Calculated properties

removal of one hydrogen atom from an isolated AlH2F molecule to leave AlHF; r2SCAN-D4//ωB97X-D3(BJ) (remark: not checked against measurements); bond dissociation energy at 0 K: 3.40 eV
outward diffusion of C at the stepped Ir(211) surface, 1.4 C atoms/nm², from its most stable site 2.15 to 4.3 Å deep to that up to 2.15 Å deep; r2SCAN+rVV10 + harmonic transition-state theory on rescaled rev-vdW-DF2 geometries and vibrations; log10 of the rate constant in s⁻¹ (200 °C): -2.9; log10 of the rate constant in s⁻¹ (300 °C): -0.1; log10 of the rate constant in s⁻¹ (400 °C): 1.8
tBuOH adsorbed on bare Mo(110), coverage 0.89 × 10¹⁴ cm⁻², molecular state; rev-vdW-DF2; shortest bond from adsorbate O to surface Mo: 2.36 Å
gaseous RuCl3(OH), name: trichloro(hydroxo)ruthenium; ωB97M-V//ωB97X-D3(BJ) (remark: not checked against measurements); vertical ionization energy: 9.76 eV; adiabatic ionization energy: 9.63 eV; vertical electron affinity: 2.74 eV; adiabatic electron affinity: 3.96 eV; anion vertical detachment energy: 4.66 eV
amorphous SiO2 with 4.1 OH per nm², carrying the product of O-H* + Ru(C6H6)(chd) → O-Ru(C6H6)(chd·H)*, reaction Ru(C6H6)(chd·H)* + H2 → RuH(C6H6)* + chd·H2, 1.45 nm² cell; HSE06-D3(BJ)//r2SCAN+rVV10 (remark: not checked against measurements; a lower path may exist; one patch of a glass that a learned potential made; the precursor's own reaction is doubtful; the reference surface relaxed to a lower form; the slab has a lower form); activation barrier (from the adsorbed state): 1.19 eV; transition-state energy (relative to the separated reactants): 1.09 eV
amorphous Al2O3 surface with an OH density of 7.2 nm⁻², reaction Mo(C6H6)2 → Mo(C6H6)* + C6H6 at a full inhibitor layer of acetylacetone (enol) (bound by Hacac + OH* → C5H7O2* + H2O; 3.6 per nm²), 1.11 nm² surface unit cell, gas-phase pressure of 10 Pa; transition-state theory on rev-vdW-DF2//r2SCAN+rVV10 (remark: not checked against measurements; a higher saddle may lie on the way; a structure isn't fully relaxed; from a constrained structure, not a true saddle; one patch of a glass that a learned potential made; the slab has a lower form; with estimated vibrations); log10 of the net rate per site in s⁻¹, ignoring competing reactions (150 °C): -48.9; log10 of the net rate per site in s⁻¹, ignoring competing reactions (250 °C): -39.4; log10 of the net rate per site in s⁻¹, ignoring competing reactions (350 °C): -32.9
amorphous InZnO_x (In/Zn = 2/1), O atom (bonded to 3 In; 2.70 Å from the defect) at an O vacancy (charge 0; the missing O was bonded to 3 In and 1 Zn; nearest metals In at 1.7 Å, Zn at 1.8 Å, In at 2.2 Å, In at 3.0 Å and In at 3.3 Å); LAK on r2SCAN geometries (remark: such values missed their lab check; a learned potential made the glass; it may ionize in a larger cell); quadrupole coupling C_Q of ¹⁷O: -3.08 MHz
Σ29 (423)[11-2] symmetric tilt grain boundary in fluorite CoSi2; PBEsol (remark: not checked against measurements; may include another fault beside the boundary; a lower structure may exist); grain boundary energy: 1.266 J/m²
the aqueous cleavage of the In-O bond of In(OH)2(H2O)-OIn(OH)2(H2O) (a cluster model of In2O3) by HF, 3 further explicit waters, etchant at 1 mol/L, a path on which the metal first binds the new group; r2SCAN-D4/SMD//B3LYP-D4 (remark: this method missed its lab check; the change with temperature is unreliable; the metal has fewer neighbors than in many solids, so may react far more easily than its film; the metal may hold too few waters; ωB97M-V's barriers on metals are below measured ones; forms with a further bridge, which can be much lower, were left out); log10 of the Eyring rate per bond in s⁻¹ (80 °C, 1 mol/L of etchant): 4.2
diamond cubic silicon, iron–hydrogen complex (Fe_i–H_i), charge +1, spin 1, about Cs symmetry, nucleus: Si with 4 Si at 2.35 to 2.38 Å and 1 Fe at 2.83 Å, 2.83 Å from the atom with the most spin, mean of 2 alike; DD-PBE0 on HSE06 geometries (remark: the isotropic part lacks core polarization); isotropic ²⁹Si hyperfine coupling a: -8.13 MHz; axial ²⁹Si hyperfine coupling b (A∥ = a + 2b): -0.87 MHz
ordered Hf0.5Zr0.5O2 [Pc], vacancy–hydrogen complex (V_Hf–H_i), polar orthorhombic phase, Hf and Zr in alternate (001) planes, charge -3, C1 symmetry, local vibrational mode: the 2nd highest of 2, a bend or wag of H across its bond to O; r2SCAN; share of the mode's kinetic energy (on the defect's H): 0.82; share of the mode's kinetic energy (on an O 0.97 Å from the defect's H): 0.12
InGaZnO4 (IGZO) [P2/m], substitutional chromium impurity at the gallium site, Ga and Zn ordered in rows, charge +1, spin 1, about Cs symmetry, nucleus: In with 6 O at 2.16 to 2.27 Å, 3.61 Å from the atom with the most spin; HSE06; quadrupole coupling eQVzz/h of ¹¹⁵In: 210 MHz; field-gradient asymmetry η: 0.52; net spin on the atom (in its Voronoi cell): 0.003 electrons; net s spin on the atom (in its PAW sphere): 0.001 electrons; net p spin on the atom (in its PAW sphere): 0.002 electrons
isolated neutral Al–Tc atom pair, lowest electronic state found, unrestricted calculation; scalar-relativistic r2SCAN; expectation value of S² (1.1 Å apart): 0.00; expectation value of S² (1.2 Å apart): 2.01; expectation value of S² (1.3 Å apart): 2.01; expectation value of S² (1.4 Å apart): 2.01; expectation value of S² (1.5 Å apart): 6.03; expectation value of S² (1.6 Å apart): 6.04
W (110), bare, MoCl5 adsorbed on a full inhibitor layer of C6H6 (bound by C6H6 → C6H5* + ½ H2; 2.7 per nm²), less one molecule per cell,, supercell area of 1.48 nm²; transition-state theory on optB88-vdW//r2SCAN+rVV10 (remark: not checked against measurements; with estimated vibrations); Arrhenius activation energy of molecular desorption (400 °C): 5.26 eV; log10 of the rate constant of molecular desorption in s⁻¹ (250 °C): -32.0; log10 of the rate constant of molecular desorption in s⁻¹ (400 °C): -20.7; log10 of the rate constant of molecular desorption in s⁻¹ (550 °C): -13.6
the gas-phase dissociation InH(OH)⁺ → In(OH)⁺ + H; ωB97M-V//ωB97X-D3(BJ) (remark: not checked against measurements); dissociation energy at 0 K: 2.92 eV
layered hexagonal phase of ZnO with a calcium cation fraction of 8.33%, constrained to stay flat, no applied stress, one SQS realization with cell contents Zn44Ca4O48; HSE06 on r2SCAN+rVV10 geometries (remark: not checked against measurements); highest filled level relative to the wurtzite phase's (aligned at the anions): 0.01 eV; lowest empty level relative to the wurtzite phase's (aligned at the anions): 0.05 eV
Ru(0001) surface with a (2×2) quarter-monolayer oxygen overlayer at hcp sites and 11.9 subsequently adsorbed chlorine atoms per nm², removal of one surface atom as RuO2Cl2(g), cell area 1.01 nm²; RPBE//r2SCAN+rVV10 (remark: not checked against measurements; a rebuilt layer, which a real surface needn't reach; an upper bound); removal energy (at the easiest site found, with any ligands taken from the surface): 1.14 eV
GaS/Ga2S3 heterobilayer with polar α-In2Se3-type Ga2S3, commensurate 1×1/1×1 heterobilayer, strain applied to the polar layer, whose dipole points at GaS on its 4-fold coordinated face; rev-vdW-DF2 (remark: not checked against measurements); valence band maximum relative to the vacuum above: -5.513 eV; conduction band minimum relative to the vacuum above: -4.052 eV
V_O defect in amorphous Ga-Zn oxide, Ga/Zn = 2/1, structure 8, 168 atoms per cell; r2SCAN (remark: a learned potential made the glass; not checked against measurements; the RPA puts such levels lower in energy; corrected for the glass's own relaxation); transition level below conduction band (+2/0, between each charge's most stable site): 0.22 eV
organosilicate glass (SiCOH) with CH2 as a quarter of its bridges (modelled as Si32C16O48H32), one NH3 molecule, at one cell's bottleneck, centred 1.92 Å from the nearest atom of the undisturbed glass, closest contact H to H 1.93 Å, at the transition state; r2SCAN+rVV10 (remark: the glass is a bond-switching model; a lower path may be missing; the top is approximate, as no saddle converged); harmonic wavenumber of the guest with the glass held still (7th highest mode): 740 cm-1; harmonic wavenumber of the guest with the glass held still (8th highest mode): 720 cm-1; harmonic wavenumber of the guest with the glass held still (9th highest mode): 360 cm-1; harmonic wavenumber of the guest with the glass held still (10th highest mode): 270 cm-1; harmonic wavenumber of the guest with the glass held still (11th highest mode): 240 cm-1
rutile TiO2 supercell (8 formula units) with 1 Ga and 1 Sb substituting for Ti atoms, lowest-energy configuration found, relaxed at zero stress, space group Imm2, ideal rutile axes a ≤ b, single domain, clamped, 0 K; PBEsol (remark: the same calculation in r2SCAN+rVV10 missed its lab check; a very soft mode makes the permittivity uncertain along one axis; the cell is polar, so this may be a frozen ferroelectric's response; undoped rutile TiO2 comes out much too soft); lowest principal static permittivity: 182; middle principal static permittivity: 227; highest principal static permittivity: 228
gas-phase dissociative ionization e⁻ + ZnH(OiPr) → ZnH + OiPr⁺ (rearranged) + 2 e⁻; B2GP-PLYP-D3(BJ)//ωB97X-D3(BJ) (remark: not checked against measurements); thermochemical threshold energy at 0 K: 9.45 eV
AlAg2Li [Fm-3m]; r2SCAN + spin-orbit coupling + Boltzmann transport (remark: the same calculation in r2SCAN missed its lab check); electron mean free path at 295 K, as ρλ over the phonon-limited resistivity: 18.3 nm; current-weighted electron mean free path at 295 K: 19.1 nm
initially bare AlN(10-10), after adsorbing 8.6 Cl per nm², reaction Cl(g) → Cl(surface), 0.93 nm² cell; r2SCAN+rVV10 (remark: not checked against measurements; a rebuilt layer, which a real surface needn't reach); mean reaction energy (from zero up to this coverage): -2.98 eV
gas-phase dissociation Hf(CH2Ph)Cl3 → Hf(CH2Ph)Cl2 + Cl; ωB97M-V//ωB97X-D3(BJ) (remark: not checked against measurements); bond dissociation energy at 0 K: 5.13 eV
the Σ29 (423)[11-2] symmetric tilt grain boundary in diamond-cubic Ge; r2SCAN (remark: not checked against measurements; a lower structure may exist; may depend on the cell's size); grain boundary energy: 0.682 J/m²; excess volume per area: 0.12 Å
gaseous BMe3(NH3)⁺, doublet, cation of: amminetrimethylboron; ωB97X-D3(BJ); largest C-B-N angle: 112 degrees
gaseous Sn(vinyl)2, name: divinyltin; ωB97M-V without VV10//ωB97X-D3(BJ); dipole moment: 0.38 D
the gas-phase dissociative ionization e⁻ + SiMe(OMe)3 → SiMe(OMe)2⁺ + OCH3 + 2 e⁻; PBE0-D3(BJ)//ωB97X-D3(BJ) (remark: not checked against measurements); thermochemical threshold energy at 0 K: 10.94 eV
tetragonal (P4mm) PbTiO3(001) sandwiched between short-circuited Pt(001) electrodes, 17 cation planes thick, ending in TiO2, fcc Pt strained to fit the film, abrupt single-domain model, with Nb in place of all the outermost cations at its top interface, polarized toward the top interface, planes counted from the interface that the polarization points away from; r2SCAN+rVV10 (remark: not checked against measurements); out-of-plane polar cation-anion offset in cation plane 13: 0.34 Å; out-of-plane polar cation-anion offset in cation plane 14: 0.47 Å; out-of-plane polar cation-anion offset in cation plane 15: 0.34 Å; out-of-plane polar cation-anion offset in cation plane 16: 0.47 Å; out-of-plane polar cation-anion offset in cation plane 17: 0.68 Å
interstitial In in amorphous Al2O3, lowest-energy site per supercell, averaged over supercells; DD-PBE0 on r2SCAN geometries (remark: not checked against measurements; a learned potential made the glass); transition level above valence band (+3/+1): 3.77 eV; transition level above valence band (+1/0): 5.70 eV
the aqueous reaction HF + [Si(OH)3(OGa(OH)3)]⁻ → Si(OH)4 + [GaF(OH)3]⁻, undissociated molecules at 1 mol/L in pure water, no explicit solvent; ωB97M-V/C-PCM//B3LYP-D4 (remark: checked against only a few measurements; continuum solvation is poor at so high a charge); Gibbs energy of reaction at 25 °C: -31.0 kJ/mol